SnS2 in R-3m, -2.4% uniaxial strain along [1-100] | LDA | calculated VBM–CBM gap 1.0 eV; vs lab value: unstrained SnS2 (hexagonal, P-3m1): band gap = 2.3 eV
Sr2BiSbO6 in R-3, on the lattice of Ca2BiSbO6 | PBEsol | median optical transition energy E_med 7.045 eV